Simulation summary

formula & case & method & remark & isotropic Ge-73 hyperfine coupling of the atom with the most spin (charge state -1) [MHz] \\
\hline
Ge vacancy near the GeO$_2$/Ge(001) interface & 5.1 Å into the Ge from interface 1, at a site bonded to 4 Ge & HSE06 & one site in one model; this method missed its lab check & -122.7 \\